crystal  system  method  remark  result
Zr(NEtMe)4 adsorbed on a free sheet of graphene  coverage 0.77 per nm², intact  rev-vdW-DF2//r2SCAN+rVV10  not checked against measurements  energy of adsorption, negative when adsorption is favorable -0.74 eV
HCOOH on mixed F/NH-terminated β-Si3N4(0001), 6.0 F and 6.0 NH per nm²  coverage 0.67 per nm², intact  HSE06-D3//r2SCAN+rVV10  not checked against measurements  energy of adsorption, negative when adsorption is favorable -0.54 eV
CH3/Ni(111) adsorption system  -  rev-vdW-DF2  this method missed its lab check  E_ad (negative = bound) -2.19 eV; reaction energy of formation from gaseous CH4 and gaseous H2 0.27 eV
adsorbed SiI3OC(CH3)(CHC(CH3)(O)) on PtSi(011) (Si termination, lattice parameters b < a < c)  -  optB88-vdW//rev-vdW-DF2  the same calculation in rev-vdW-DF2 missed its lab check; a lower, chelated state may have been missed  E_ad (negative = bound) -2.94 eV; formation energy relative to CH4(g), H2O(g), SiH4(g), HI(g) and H2(g) -0.25 eV
F* on clean W(110)  coverage 0.88 per nm²  RPBE  the same calculation in r2SCAN+rVV10 missed its lab check  energy of adsorption, negative when adsorption is favorable -4.57 eV; E_ad referenced to 0.5 F2 -3.59 eV
acetylacetone (enol) adsorbed on bare Ge(100), with buckled dimers (p(2×2))  coverage 0.78 per nm², intact  rev-vdW-DF2//r2SCAN+rVV10  the same calculation in r2SCAN+rVV10 missed its lab check  energy of adsorption, negative when adsorption is favorable -0.85 eV
N2O on a (2×1)-O overlayer at threefold hollows on Mo(110), θ_O = 1/2 ML  coverage 0.89 per nm², intact  r2SCAN+rVV10  not checked against measurements; at best metastable, as a reacted form is lower in r2SCAN+rVV10  energy of adsorption, negative when adsorption is favorable -1.10 eV
CH3C(CH3)C(CH3)CH3 adsorbed on Al-terminated RuAl(100)  -  optB88-vdW//rev-vdW-DF2  the same calculation in rev-vdW-DF2 missed its lab check  E_ad (negative = bound) -0.76 eV; reaction energy of formation from gaseous CH4 and gaseous H2 3.70 eV
SiH3(NEt2) adsorbed on Si(100)-(2×1), with one Cl on each dimer atom  coverage 0.85 per nm², intact  ωB97M-V//r2SCAN+rVV10  not checked against measurements  energy of adsorption, negative when adsorption is favorable -0.43 eV
CH3CH(CH3)NCCH2 adsorbed on Al/Ni-terminated NiAl(110)  -  optB88-vdW//rev-vdW-DF2  the same calculation in rev-vdW-DF2 missed its lab check  E_ad (negative = bound) -1.87 eV; ΔE_form with CH4, NH3 and H2 gases as the energy reference 4.21 eV
RhCp(CO)2 adsorbed on Rh(211)  -  r2SCAN+rVV10//rev-vdW-DF2  the same calculation in rev-vdW-DF2 missed its lab check; a bond is so stretched that an adsorbate may be little more than its pieces; the slab's lower magnetic state isn't used  E_ad (negative = bound) -5.38 eV; formation energy (reference phases: Rh(s), CH4(g), H2O(g), H2(g)) 6.06 eV
Hacac adsorbed on Ru/Si-terminated CsCl-type RuSi(110)  Hacac: acetylacetone (enol)  optB88-vdW//rev-vdW-DF2  the same calculation in rev-vdW-DF2 missed its lab check  E_ad (negative = bound) -0.95 eV; ΔE_form with CH4, H2O and H2 gases as the energy reference 4.27 eV
HNMe2 adsorbed on bare θ-TaN(0001), ending in Ta  coverage 1.12 per nm², intact  r2SCAN+rVV10  this method missed its lab check; the surface is metastable, as it has a lower form  energy of adsorption, negative when adsorption is favorable -1.54 eV
Si2Cl6 on Si-terminated TiSi(210) (b < c < a setting)  -  rev-vdW-DF2  this method missed its lab check  E_ad (negative = bound) -0.99 eV; ΔE_form with HCl, SiH4 and H2 gases as the energy reference -5.74 eV
TaF5 adsorbed on the clean Ru(0001) surface  coverage 0.99 per nm², intact  r2SCAN+rVV10  this method missed its lab check; counts from the monomer, though the vapour can be largely dimers  energy of adsorption, negative when adsorption is favorable -1.39 eV
AlMe2Cl adsorbed on α-cristobalite SiO2(101) with 4.9 single silanols per nm²  coverage 0.61 per nm², intact  CCSD(T)-corrected RPA+rSE//r2SCAN+rVV10  not checked against measurements; counts from the monomer, though the vapour can be largely dimers  energy of adsorption, negative when adsorption is favorable -1.36 eV
H2O adsorbate on a bare (001)-oriented slab of β-Mo2N-structured tetragonal W2N  coverage 0.68 per nm², intact  vdW-DF2  the same calculation in r2SCAN+rVV10 missed its lab check; the surface is metastable, as it has a lower form  energy of adsorption, negative when adsorption is favorable -0.79 eV
NH3 adsorbed on fluorinated bixbyite Y2O3(111), with 3.1 bridging F per nm²  coverage 0.52 per nm², intact  r2SCAN+rVV10  not checked against measurements  energy of adsorption, negative when adsorption is favorable -1.03 eV
BH3-adsorbed hydroxylated m-ZrO2 (-111) surface, 4.5 bridging OH groups/nm²  coverage 0.75 per nm², intact  HSE06-D3//r2SCAN+rVV10  not checked against measurements; counts from the monomer, though the vapour can be largely dimers; a bond of the surface opens  energy of adsorption, negative when adsorption is favorable -2.33 eV
MoCl3/t-MoSi2(112) (Si-terminated)  -  r2SCAN+rVV10//rev-vdW-DF2  the same calculation in rev-vdW-DF2 missed its lab check; some starts fell apart, so it may be short-lived  E_ad (negative = bound) -4.80 eV; E_form (ref. Mo(s), HCl(g), H2(g)) -4.11 eV
NiCp2 adsorbed on fluorinated α-Al2O3(0001), with 15.3 bridging F per nm²  coverage 0.73 per nm², intact  ωB97M-V//r2SCAN+rVV10  not checked against measurements  energy of adsorption, negative when adsorption is favorable -0.45 eV
CO adsorption on Si0.5Ge0.5(100), each dimer OH-terminated at Si and H-terminated at Ge, in an alternating (zigzag) arrangement along the row  coverage 0.82 per nm², intact  ωB97M-V//r2SCAN+rVV10  not checked against measurements; one random arrangement of the alloy; at best metastable, as a reacted form is lower in r2SCAN+rVV10  energy of adsorption, negative when adsorption is favorable -0.21 eV
HNMe2 adsorbed on bare In0.5Ga0.5As(110)  coverage 0.69 per nm², intact  rev-vdW-DF2//r2SCAN+rVV10  the same calculation in r2SCAN+rVV10 missed its lab check; the alloy is an ordered stand-in  energy of adsorption, negative when adsorption is favorable -1.24 eV
atomic H adsorbed on chlorinated monoclinic HfO2(-111), with 2.3 terminal Cl and 6.9 bridging Cl per nm²  coverage 0.76 per nm²  rev-vdW-DF2//r2SCAN+rVV10  not checked against measurements  energy of adsorption, negative when adsorption is favorable -1.05 eV; E_ad referenced to 0.5 H2 1.38 eV
SiH3 adsorbed on Ir(111), with a quarter layer of O in fcc hollows (2×2)  coverage 0.98 per nm², intact  r2SCAN+rVV10  not checked against measurements; at best metastable, as a reacted form is lower in r2SCAN+rVV10  energy of adsorption, negative when adsorption is favorable -2.87 eV
C2H6 adsorbed on Si-terminated HfSi(210) (axes b < c < a)  -  RPBE//rev-vdW-DF2  the same calculation in rev-vdW-DF2 missed its lab check  E_ad (negative = bound) 0.06 eV; reaction energy of formation from gaseous CH4 and gaseous H2 0.89 eV
adsorbed SF6 on a bare β-Ga2O3 (010) surface  coverage 0.73 per nm², intact  ωB97M-V//r2SCAN+rVV10  not checked against measurements; the surface is metastable, as it has a lower form  energy of adsorption, negative when adsorption is favorable -0.44 eV
Ir(Me-amd)(CO)2 adsorbed on Al/Ir-terminated IrAl(110)  Me-amd: N,N'-dimethylacetamidinate  r2SCAN+rVV10//rev-vdW-DF2  the same calculation in rev-vdW-DF2 missed its lab check  E_ad (negative = bound) -3.48 eV; ΔE_f (vs. Ir(s), CH4(g), NH3(g), H2O(g), H2(g)) 6.85 eV
OH adsorbed on hydroxylated hexagonal La2O3(0001), with 10.0 OH per nm²  coverage 0.83 per nm², intact  ωB97M-V//r2SCAN+rVV10  not checked against measurements; one of several forms of this termination; the surface is metastable, as it has a lower form  energy of adsorption, negative when adsorption is favorable -1.66 eV
surface-bound SiF2 on silicon-terminated CoSi2(111)  -  optB88-vdW//rev-vdW-DF2  the same calculation in rev-vdW-DF2 missed its lab check  E_ad (negative = bound) -1.94 eV; ΔE_form with HF, SiH4 and H2 gases as the energy reference -3.13 eV
CH3Cl on MnP-type RhSi(011), Si-terminated, in the b < a < c axis setting  -  r2SCAN+rVV10//rev-vdW-DF2  the same calculation in rev-vdW-DF2 missed its lab check  E_ad (negative = bound) -0.50 eV; ΔE_form with CH4, HCl and H2 gases as the energy reference 0.44 eV
NH3/Cu(111) adsorption system  -  optB88-vdW//rev-vdW-DF2  the same calculation in rev-vdW-DF2 missed its lab check  E_ad (negative = bound) -0.68 eV